DFT results

formula & space group & theory & remark & bulk over shear modulus & longitudinal sound speed [km/s] & transverse sound speed [km/s] & mean sound speed [km/s] & Debye temperature [K] & minimum lattice thermal conductivity [W/(m K)] \\
\hline
BaCrN3 & P21/m & r²SCAN & metallic, and in good metals electrons carry most of the heat & 1.87 & 5.43 & 3.03 & 3.37 & 407 & 1.1 \\
LaTa4O12 & #229 & r²SCAN & metallic, and in good metals electrons carry most of the heat & 1.84 & 7.20 & 4.04 & 4.50 & 550 & 1.4 \\
Cs2Cu3ZrF12 & R-3m & r²SCAN & - & 2.02 & 3.92 & 2.14 & 2.39 & 277 & 0.70 \\
NiTi(PO4)2 & R3 & r²SCAN+U & - & 2.24 & 8.14 & 4.30 & 4.81 & 627 & 1.8 \\